Computed values

Within RPBE//rev-vdW-DF2, the elementary step CH3NC(CH3)NC* → CH2NC(CH3)NC* + H* at the Co/Si-terminated (100) surface of CoSi is found to have an activation energy from the adsorbed reactant of 0.77 eV.
An O atom (bonded to 3 In and 1 Ga; 3.66 Å from the defect) at interstitial H (charge -1; as H on metal; nearest metals Ga at 1.6 Å, Ga at 2.3 Å, In at 2.5 Å, Ga at 3.0 Å and Ga at 3.2 Å) in amorphous InGaZnO4 quenched at 270 K/ps was studied in DFT (r2SCAN) (remark: not checked against measurements; a learned potential made the glass; usually not the lowest form at this charge; without the cell's charged background, about 0.2 eV higher per unit of positive charge; with the core hole its sign may differ), where its initial-state contribution to the O 1s binding energy shift from the average over O atoms in the defect-free film equals 0.90 eV and its initial-state chemical shift of the O 1s XPS binding energy from the same atom's defect-free value equals -0.10 eV.
an extra In atom in amorphous SiO2 of ordinary density, built by bond switching (charge +1, mean over cells) was studied in HSE06 on r2SCAN geometries (remark: not checked against measurements; the glass is a bond-switching model), where its diffusion barrier for 10 Å of travel starting at the global-minimum site equals 1.12 eV.
Within RPBE//rev-vdW-DF2, the elementary step cyclo[CH(O)CHCH2CHCHCH]* → cyclo[CH(O)CHCHCHCHCH]* + H* on the Ir(111) surface (remark: not checked against measurements) is found to have a ΔE of reaction with adsorbates at infinite separation of -0.21 eV.
Within hybrid DFT (HSE06), an O atom (bonded to 3 Hf at 1.99 to 2.14 Å; 5.3 Å into the amorphous HfO2 from the interface) in a stack of amorphous HfO2 on amorphous In2O3 (remark: one small model of the interface) is found to have a ground-state intrinsic atomic orbital (IAO) charge on the oxygen atom of -0.78 e.
Within ωB97M-V//ωB97X-D3(BJ), the reactant complex of the gas-phase reaction Hf(N(CH3)2)3Cp + HOSiH2OSiH2OH → Hf(OSiH2OSiH2OH)(N(CH3)2)3 + CpH (singlet; second reactant: a molecular model of a pair of neighbouring silanols; surface modeled: silica) (remark: not checked against measurements) is found to have an enthalpy change from the free reactants at 298 K of -83.6 kJ/mol.
Within r2SCAN+rVV10, a stack of MoS2, MoS2 and WS2 (bottom to top) in AbA BcB CaC stacking (sites lettered from the bottom, anions in capitals, strained to a common lattice) (remark: not checked against measurements) is found to have a fraction of the CBM probability density in layer 2 from the bottom of 0.00 % and a fraction of the CBM probability density in layer 3 from the bottom of 0.00 %.
Sb on the Zr site in baddeleyite (ZrO2) was studied in hybrid DFT (HSE06) (remark: the host's gap may be too narrow; this method missed its lab check), where its (+/-) thermodynamic transition level above the valence band edge equals 3.18 eV and its (+/-) thermodynamic transition level below the conduction band edge equals 2.09 eV.